- a free-standing (101) film of 6 cation layers cut from tetragonal (P42/nmc) Hf0.5Zr0.5O2, indexed on a 3.6 × 3.6 × 5.2 Å cell, Hf and Zr in alternate planes, bare, doped with 1 Ba for Hf and 1 O vacancy per 45 Å² cell, dopants in the second cation layer: one-shot HSE06 on r2SCAN+rVV10 orbitals and geometries (remark: the same calculation in r2SCAN+rVV10 missed its lab check; the doped film is only metastable; includes the doped film's leaving its phase with the dopants in the middle) Ba segregation energy with respect to the film middle (negative = segregation favored) 0.014 eV per Ba